Ni3Cu2Ga (Cmmm), (100) surface, 11.0 Å film
functional: BEEF-vdW
WF: 4.94 eV

BeAg2SiSe4 (I-4, no. 82)
functional: HLE17
remark: doubtful
harmonic mean of the directional hole effective masses: 1.090 m_0

Ba2HgSbBi (Cmc21), (100) surface, 7.4 Å film
functional: DFT-PBEsol
surface energy: 0.62 J/m^2

InGaS2 (P63mc, no. 186)
functional: PBEsol+D3(BJ)
average electron effective mass: 0.16 m_0

YFeIrSi2 (I-4m2, no. 119)
functional: DFT-HSE06
remark: doubtful: it includes the strain energy of another functional's geometry
enthalpy of formation: -0.78 eV per atom

Ba2Ag5BiS6 (C2/m), P substituting for S (next to 1 Ag, 3 Ba and 2 Bi), 1 in 18
functional: DFT-r2SCAN
ΔE_sub: 2.23 eV

MoCo2Al(110) slab (P4/mmm, no. 123), 7.6 Å film
functional: DFT-HSE06
calculated band gap: 0.00 eV

Pt2Cu13 (P-1), (001) surface, 10.9 Å film
functional: DFT-PBEsol
D(E) averaged from about 0.2 eV below to about 0.2 eV above EF: 0.340 states/eV per atom

NbTeBr3 (P2/c, no. 13), neutral Cu in an interstitial position, 40-atom cell
functional: BEEF-vdW
remark: doubtful: the moment doesn't fit the electron count, so bands are partly filled on this k-mesh
calculated largest energy gap near the Fermi level: 0.499 eV
calculated energy separation between the highest filled and lowest empty states: 0.000 eV

Cu2CdSiS2Te2(110) slab (Fmm2, no. 42), 11.5 Å film
functional: DFT-r2SCAN
surface energy: 0.40 J/m^2

La3CdAlS7 (P63, no. 173), neutral S vacancy (site 3 of 3), 24-atom cell, from the pure elements
functional: PET-OMAD-S (machine-learned potential)
ΔEf: 2.63 eV

potassium tantalum oxide(10-11) slab (R-3, no. 148), 13.6 Å film
functional: optB86b-vdW
ionization potential (IP): 5.92 eV

L21 TiCu2Al, substitutional W impurity at the Cu site, 1 in 16
functional: DFT-HSE06
D(E) averaged from about 0.4 eV below to about 0.4 eV above EF: 0.310 states/eV per atom

YMoN3 (Ama2, no. 40), neutral Y self-interstitial, 30-atom cell
functional: vdW-DF3-opt2
calculated largest energy gap near the Fermi level: 0.781 eV
calculated energy separation between the highest filled and lowest empty states: 0.000 eV

Zr3Pd2Al (P4/mmm, no. 123)
functional: optB88-vdW
D(E) averaged from about 0.2 eV below to about 0.2 eV above EF: 0.819 states/eV per atom

Pd3In (Pm-3m, no. 221), substitutional Zn impurity at the In site, 1 in 8
functional: DFT-PBEsol
D(E) averaged from about 0.4 eV below to about 0.4 eV above EF: 0.779 states/eV per atom

SnTiO3 (P21/m), (010) surface, 3.7 Å film
functional: MS1
ionization potential (IP): 6.11 eV

BaPtBi (P63/mmc, no. 194)
functional: PET-MAD-S 1.6 (machine-learned potential)
C44: 20.60 GPa
VRH Poisson's ratio: 0.356
vL (polycrystal): 2.786 km s⁻¹
polycrystalline shear wave velocity: 1.318 km s⁻¹
ΘD (elastic): 139.5 K

K2NiCl4 (I4/mmm, no. 139)
functional: DFT-r2SCAN
largest atomic spin magnetic moment: 1.670 Bohr magnetons

InGaTeS5 (P1, no. 1)
functional: SevenNet-l3i5+D3(BJ) (machine-learned potential)
ΘD (elastic): 174.0 K

KVS2O8 (C2/m, no. 12), neutral O vacancy (site 3 of 3), 36-atom cell
functional: DFT-HSE06
remark: doubtful
calculated largest energy gap near the Fermi level: 2.920 eV

CaMgRh2Ge2 (C2/m, no. 12), neutral Ca vacancy, 24-atom cell
functional: r2SCAN-L
D(E) averaged from about 0.4 eV below to about 0.4 eV above EF: 0.473 states/eV per atom

IrPt2 (P-3m1, no. 164)
functional: DFT-r2SCAN
lattice parameter along the a axis: 2.776 Å
length of lattice vector c: 6.705 Å
density: 21.61 g/cm3
mean nearest-neighbour (NN) spacing: 2.724 Å
shortest interatomic distance: 2.724 Å

Sc3Ga3Al2N8 (P-4, no. 81), neutral Li in an interstitial position, 32-atom cell, from the pure elements
functional: vdW-DF
remark: doubtful: it includes the strain energy of another functional's geometry
ΔEf: 1.97 eV

MoNi2Cu (P4/mmm), Co substituting for Ni, 1 in 16
functional: DFT-HSE06
D(E) averaged from about 0.4 eV below to about 0.4 eV above EF: 0.477 states/eV per atom

LiMn3S4F2 (P-3m1, no. 164), substitutional Cl impurity at the S site (3-fold site), 1 in 12
functional: DFT-HSE06
D(E) averaged from about 0.4 eV below to about 0.4 eV above EF: 0.200 states/eV per atom
spin polarization P close to the Fermi level: 100 %
total spin moment ms of the cell: 37 Bohr magnetons
largest atomic spin magnetic moment: 4.314 Bohr magnetons

Hf3TaS4Se4 (Cm, no. 8), neutral Se antisite on the S site (site 2 of 4), 24-atom cell, from the pure elements
functional: optB88-vdW
remark: doubtful: it includes the strain energy of another functional's geometry
ΔEf: 0.76 eV

YAP (yttrium orthoaluminate), (001) facet, 7.7 Å film
functional: DFT-r2SCAN
surface energy: 1.69 J/m^2

Pb8S5Se3 (P2/m, no. 10)
functional: DFT-HSE06
calculated largest energy gap near the Fermi level: 0.813 eV
calculated energy separation between the highest filled and lowest empty states: 0.813 eV

In3P2As (Pmm2, no. 25), substitutional S impurity at the As site, 1 in 4
functional: PET-MAD-S 1.6+D3(BJ) (machine-learned potential)
ΔE_sub: -0.53 eV

orthorhombic calcium tin oxide(100) slab, 8.5 Å film
functional: DFT-HSE06
surface energy: 1.37 J/m^2

CrPd4(110) slab (I4/m, no. 87), 12.9 Å film
functional: DFT-PBEsol
remark: not the ground state
surface energy: 2.04 J/m^2